crystal & space group & case & theory & remark & result \\
\hline
P1 S6 Sb1 Sn1 & R3 & - & LAK & - & hole mass (harmonic mean over directions) 0.633 m_e \\
Ge1 Li2 O4 Zn1 & I-42m & - & DFT (PBEsol) & doubtful & hole mass (harmonic mean over directions) 1.619 m_e \\
Mg3 Se3 Te4 Zn4 & R3m & - & vdW-DF2 & - & hole mass (harmonic mean over directions) 0.308 m_e \\
Ag1 Au1 Ca1 O2 & C2/c & - & mBJ & doubtful & hole mass (harmonic mean over directions) 1.056 m_e \\
Ge2 O8 Si1 Ti1 & Cmmm & - & LAK & - & hole mass (harmonic mean over directions) 1.542 m_e \\
Au3 S3 Ta1 Te1 & R3m & - & TASK & - & hole mass (harmonic mean over directions) 0.469 m_e \\
HP1-SiS2 & - & uniaxial ε_[001] = -3.6%, ε_⊥ = 0 & vdW-DF-C09 & - & hole mass (harmonic mean over directions) 1.116 m_e; energy relative to the unstrained cell 8.278 meV/atom; uniaxial stress, positive in tension -3.455 GPa \\
Ge8 H24 N6 Ni1 O4 & P-1 & - & rVV10 & doubtful & hole mass (harmonic mean over directions) 3.480 m_e \\